r2SCAN-D4//ωB97X-D3(BJ) gives the gas-phase dissociative ionization e⁻ + TaCl5(NCMe) → TaCl4(NCMe)⁺ + Cl + 2 e⁻ (NCMe: acetonitrile) (remark: not checked against measurements) a thermochemical onset at 0 K of 10.03 eV. PBE0-D3(BJ)//ωB97X-D3(BJ) gives the gas-phase dissociative ionization e⁻ + BH(OMe)2 → BH(OMe) + OCH3⁺ (rearranged) + 2 e⁻ (remark: not checked against measurements) a thermochemical onset at 0 K of 12.94 eV. ωB97M-V//ωB97X-D3(BJ) gives the gas-phase dissociative electron attachment e⁻ + SiClBr → SiBr⁻ + Cl (remark: not checked against measurements) a thermochemical onset at 0 K of 3.25 eV. B2GP-PLYP-D3(BJ)//ωB97X-D3(BJ) gives the gas-phase dissociative electron attachment e⁻ + RhO → Rh + O⁻ (remark: not checked against measurements; a ground state's spin is unsure; an atom's spin-orbit lowering may be too small) a thermochemical onset at 0 K of 2.89 eV. ωB97M-V//ωB97X-D3(BJ) predicts that the gas-phase dissociative ionization e⁻ + Pt(CO)3(PH3) → Pt(CO)3 + PH3⁺ + 2 e⁻ (remark: not checked against measurements) has a thermochemical onset at 0 K of 10.49 eV. ωB97M-V//ωB97X-D3(BJ) gives the gas-phase dissociative ionization e⁻ + Mo(PhEt)2 → Mo(PhEt)⁺ + PhEt + 2 e⁻ (PhEt: ethylbenzene) (remark: not checked against measurements) a thermochemical onset at 0 K of 9.29 eV. CCSD(T)//ωB97X-D3(BJ) gives the EI fragmentation of gaseous W(NH2) to W⁺ (W(NH2) + e⁻ → W⁺ + NH2 + 2e⁻) (remark: not checked against measurements; a ground state's spin is unsure) a thermochemical onset at 0 K of 11.44 eV. r2SCAN-D4//ωB97X-D3(BJ) predicts that the gas-phase dissociative electron attachment e⁻ + ZrCl3(OMe) → ZrCl2(OMe)⁻ + Cl (remark: not checked against measurements) has a thermochemical onset at 0 K of 4.23 eV. r2SCAN-D4//ωB97X-D3(BJ) gives the gas-phase ion-pair formation e⁻ + ZnCpMe → ZnCp⁺ + CH3⁻ + e⁻ (remark: not checked against measurements) a thermochemical onset at 0 K of 10.72 eV. r2SCAN-D4//ωB97X-D3(BJ) predicts that the gas-phase dissociative electron attachment e⁻ + GaMe3(PMe3) → GaMe3⁻ + PMe3 (remark: not checked against measurements) has a thermochemical onset at 0 K of 0.86 eV. CCSD(T)//ωB97X-D3(BJ) gives the gas-phase dissociative ionization e⁻ + SiEtF2 → SiEtF⁺ + F + 2 e⁻ (remark: not checked against measurements) a thermochemical onset at 0 K of 13.79 eV. CCSD(T)//ωB97X-D3(BJ) predicts that the gas-phase ion-pair formation e⁻ + SiMe2Et → SiMeEt⁺ + CH3⁻ + e⁻ (remark: not checked against measurements) has a thermochemical onset at 0 K of 10.32 eV. ωB97M-V//ωB97X-D3(BJ) predicts that the gas-phase ion-pair formation e⁻ + GaH(OtBu) → Ga(OtBu)⁺ + H⁻ + e⁻ (remark: not checked against measurements) has a thermochemical onset at 0 K of 9.02 eV. B2GP-PLYP-D3(BJ)//ωB97X-D3(BJ) predicts that the gas-phase dissociative electron attachment e⁻ + Ta(O)Me2 → Ta(O)Me + CH3⁻ (remark: not checked against measurements) has a thermochemical onset at 0 K of 3.40 eV. PBE0-D3(BJ)//ωB97X-D3(BJ) predicts that the gas-phase electron-impact dissociative ionization LaI3 + e⁻ → I⁺ + LaI2 + 2e⁻ (remark: not checked against measurements; includes a large, rough spin-orbit shift) has a thermochemical onset at 0 K of 14.23 eV. r2SCAN-D4//ωB97X-D3(BJ) predicts that the gas-phase dissociative ionization e⁻ + Zn(Me-amd) → Zn + Me-amd⁺ (rearranged) + 2 e⁻ (Me-amd: N,N'-dimethylacetamidinato) (remark: not checked against measurements) has a thermochemical onset at 0 K of 9.50 eV. CCSD(T)//ωB97X-D3(BJ) predicts that the CF + C⁻ channel of DEA to gaseous C2F (parent molecule: fluoroethynyl radical) (remark: not checked against measurements) has a thermochemical onset at 0 K of 3.86 eV. B2GP-PLYP-D3(BJ)//ωB97X-D3(BJ) predicts that the gas-phase dissociative electron attachment e⁻ + CHCl2I → CHClI + Cl⁻ (remark: not checked against measurements) has a thermochemical onset at 0 K of -0.45 eV. r2SCAN-D4//ωB97X-D3(BJ) predicts that the gas-phase dissociative ionization e⁻ + Rh(C5Me5)(cod) → Rh(C5Me5)⁺ + cod + 2 e⁻ (cod: 1,5-cyclooctadiene) (remark: not checked against measurements) has a thermochemical onset at 0 K of 9.49 eV. r2SCAN-D4//ωB97X-D3(BJ) gives the gas-phase dissociative ionization e⁻ + ZrCl4(PMe3) → ZrCl4 + PMe3⁺ + 2 e⁻ (remark: not checked against measurements) a thermochemical onset at 0 K of 8.52 eV. PBE0-D3(BJ)//ωB97X-D3(BJ) predicts that the gas-phase electron-impact dissociative ionization e + SiHI → SiH⁺ + I + 2e (remark: not checked against measurements) has a thermochemical onset at 0 K of 11.13 eV. PBE0-D3(BJ)//ωB97X-D3(BJ) predicts that the gas-phase dissociative ionization e⁻ + Ir(MeCp)(CO)2 → Ir(CO)2 + MeCp⁺ + 2 e⁻ (remark: not checked against measurements; a ground state's spin is unsure) has a thermochemical onset at 0 K of 12.00 eV. PBE0-D3(BJ)//ωB97X-D3(BJ) gives the gas-phase ion-pair formation e⁻ + TaMeCl4 → TaMeCl3⁺ + Cl⁻ + e⁻ (remark: not checked against measurements) a thermochemical onset at 0 K of 7.11 eV. PBE0-D3(BJ)//ωB97X-D3(BJ) gives the electron-induced breakup of a free Si(CF3)Cl molecule into structurally rearranged Si(CF3)⁺, a neutral chlorine atom and 2 outgoing electrons (remark: not checked against measurements) a thermochemical onset at 0 K of 11.22 eV. ωB97M-V//ωB97X-D3(BJ) gives the gas-phase dissociative ionization e⁻ + C2H5Br → CH2BrCH2⁺ (rearranged) + H + 2 e⁻ (parent molecule: bromoethane) a thermochemical onset at 0 K of 11.79 eV. ωB97M-V//ωB97X-D3(BJ) gives the gas-phase DEA reaction SnOF + e⁻ → SnF⁻ + O (remark: not checked against measurements) a thermochemical onset at 0 K of 2.39 eV. r2SCAN-D4//ωB97X-D3(BJ) gives the gas-phase dissociative ionization e⁻ + InOCl → InCl + O⁺ + 2 e⁻ (remark: not checked against measurements) a thermochemical onset at 0 K of 16.06 eV. PBE0-D3(BJ)//ωB97X-D3(BJ) gives the gas-phase electron-impact dissociative ionization e + BClBr → BCl⁺ + Br + 2e (remark: not checked against measurements) a thermochemical onset at 0 K of 12.72 eV. PBE0-D3(BJ)//ωB97X-D3(BJ) predicts that the gas-phase dissociative ionization e⁻ + InMe2(dmae) → InMe(dmae)⁺ + CH3 + 2 e⁻ (dmae: 2-dimethylaminoethoxo) (remark: not checked against measurements) has a thermochemical onset at 0 K of 8.11 eV. B2GP-PLYP-D3(BJ)//ωB97X-D3(BJ) predicts that the gas-phase dissociative ionization e⁻ + BH2(OSiMe3) → BH2⁺ + OSiMe3 + 2 e⁻ (remark: not checked against measurements) has a thermochemical onset at 0 K of 14.74 eV. PBE0-D3(BJ)//ωB97X-D3(BJ) predicts that the gas-phase dissociative ionization e⁻ + Zn(CH2SiMe3)Cl → Zn(CH2SiMe3)⁺ + Cl + 2 e⁻ (remark: not checked against measurements) has a thermochemical onset at 0 K of 11.49 eV. r2SCAN-D4//ωB97X-D3(BJ) gives the gas-phase ion-pair formation e⁻ + Te(SMe)2 → Te(SMe)⁺ + SMe⁻ + e⁻ (remark: not checked against measurements; a ground state's spin is unsure) a thermochemical onset at 0 K of 8.45 eV.